DFT results

amorphous SiO2 with 4.1×10¹⁴ OH/cm², reaction O-H* + Ru(cymene)(chd) → O-Ru(chd)(cymene·H)* (Ru(cymene)(chd) = (1,3-cyclohexadiene)(p-cymene)ruthenium) at a full inhibitor layer of acetic acid (bound by AcOH + OH* → C2H3O2* + H2O; 3.4 per nm²), less one molecule per cell,, 1.45 nm² surface unit cell | HSE06-D3(BJ)//r²SCAN+rVV10 (remark: not checked against measurements; one patch of a glass that a learned potential made; the slab has a lower form) | reaction energy before product desorption, relative to the separated reactants 0.20 eV
HfOsSi (#189) | HSE (remark: not checked against measurements; the lattice has imaginary phonons at 295 K in one or more functionals) | spin-summed Fermi surface area 19.8 Å⁻² | mean Fermi velocity vF 6.69 ×10⁵ m/s | DOS at EF 0.319 states/(eV atom)
the gas-phase abstraction Rh(acac)3 + OH → Rh(CH3C(O)CHC(CH2)O)(acac)2 + H2O, acac: acetylacetonate | PBE0-D3(BJ)//ωB97X-D3(BJ) (remark: the same calculation in ωB97M-V missed its lab check on activation energies) | enthalpy barrier at 298 K with respect to the free reactants on the doublet potential energy surface -23.8 kJ/mol
bare WC(0001), ending in W, etch step HF(g) → F (on 1 W) + H (on 3 W) (HF breaking its H-F bond), surface unit cell of 0.88 nm² | rev-vdW-DF2//r²SCAN+rVV10 (remark: not checked against measurements) | adsorption energy before reaction (negative if bound) -0.36 eV | reaction energy relative to the separated reactants -1.90 eV
the gas-phase dissociative ionization e⁻ + AlCl2(NMe2) → AlCl(NMe2)⁺ + Cl + 2 e⁻ | CCSD(T)//ωB97X-D3(BJ) (remark: not checked against measurements) | thermochemical onset at 0 K 12.21 eV
oxygen vacancy in amorphous InGaZnO4 (cooling rate 270 K/ps), average for O sites with 2 In, 1 Ga and 1 Zn nearest neighbors | r²SCAN (remark: a learned potential made the glass; not checked against measurements) | energy relative to the mean O site, charge state +2 -0.03 eV
gas-phase ion-pair formation e⁻ + AsH(iPr) → AsH⁻ + iPr⁺ + e⁻ | r²SCAN-D4//ωB97X-D3(BJ) (remark: not checked against measurements) | thermochemical onset at 0 K 8.49 eV
a-Ga-Zn-O (cation ratio Ga:Zn = 1:5), O atom (bonded to 4 Zn at 1.95 to 2.04 Å), quenched sample no. 2, free of defects | HSE06 on r²SCAN geometries (remark: such values missed their lab check; a learned potential made the glass) | ¹⁷O C_Q 2.87 MHz
[CeF5(OH)]³⁻(aq), octahedral, S = 1/2 | B3LYP-D4/C-PCM with no outer waters | internuclear distance between the most positively charged H and the O bonded to it 0.967 Å | ZPE correction 39.4 kJ/mol | CN(Ce) 6
pristine Mo(110), reaction MoCp2H2 → MoH(C5H5)2* + H* (MoCp2H2 = bis(cyclopentadienyl)dihydridomolybdenum) at a full inhibitor layer of acetic acid (bound by AcOH → C2H3O* + O* + ½ H2; 3.9 per nm²), 1.54 nm² supercell, gas pressure 10 Pa | transition-state theory on optB88-vdW//r²SCAN+rVV10 (remark: not checked against measurements; a higher saddle may lie on the way; a spectator ligand has slipped on or left its metal; with estimated vibrations) | activation energy of the reaction from the adsorbed state, from the local Arrhenius slope at 250 °C 0.18 eV | decadic logarithm of the rate coefficient in s⁻¹ for reaction out of the adsorbed state at 250 °C 11.4 | lg(k_rev/s⁻¹), T = 250 °C 8.8 | base-10 logarithm of the reactive sticking coefficient, 250 °C -3.2
monoclinic P21/c ZrO2 with 3.12% cation-site Ca doping and 1.56% of O sites vacant for charge compensation, zero external stress, random alloy modelled by one Zr31CaO63 SQS | r²SCAN+rVV10 (remark: not checked against measurements) | energy relative to the polar o-phase (Pca2_1) -28.9 meV per formula unit
formation of P(O)(OH)2(OGaCl2(H2O)) and PH3 from H3PO4 and GaCl2(PH2)(H2O) in water, undissociated solutes at 1 mol L⁻¹ in pure water, no explicit solvent molecules | DLPNO-CCSD(T)/CBS//B3LYP-D4 plus ωB97M-V/SMD solvation (remark: checked against only a few measurements) | Gibbs free energy of reaction at 25 °C -38.2 kJ/mol
zinc-blende SiC, v_Si–O_C pair, 3C polytype, charge +1, spin 3/2, about C3v symmetry, nucleus: C with 3 Si at 1.84 to 1.85 Å, with the most spin, mean of 3 alike | PBEsol on HSE06 geometries (remark: a state with opposed spins is lower; not HSE06's ground state) | ¹³C isotropic hyperfine parameter a_iso 28.2 MHz | ¹³C anisotropic hyperfine parameter b (A∥ = a + 2b) 18.9 MHz | net unpaired spin inside the atomic Voronoi polyhedron 0.684 electrons
the gas-phase reaction AlH3(NEtMe2) → AlH2(NEtMe2) + H | r²SCAN-D4//PBE0-D3(BJ) (remark: not checked against measurements) | bond dissociation enthalpy (BDE) at 298 K 351.0 kJ/mol
amorphous Si42C10O64 cell representing H-free SiOC with 9 at.% C, one Ne atom | r²SCAN+rVV10 (remark: not checked against measurements; the glass is a bond-switching model; in some cells the top is approximate, as no saddle converged) | energy barrier for permeation from the gas phase to the highest saddle point on the most favourable path through the glass, median across 5 simulation cells 0.16 eV | zero-point-corrected permeation barrier (maximum along the most favorable pathway through the glass, referenced to the isolated gas-phase species, median of 5 simulation cells) 0.18 eV | median of ETS − E_min for diffusion over 5 cells (TS: highest point of the easiest path through the glass, min: lowest-energy site) 0.31 eV | activation energy for diffusion with ZPE correction (peak of the most favourable route through the glass, measured from the lowest-energy site, median across 5 cells) 0.33 eV
the reaction WOBr2* → WBr2* + O* on W(110) | optB88-vdW//rev-vdW-DF2 (remark: the same calculation in rev-vdW-DF2 missed its lab check) | activation barrier relative to the adsorbed reactant 0.31 eV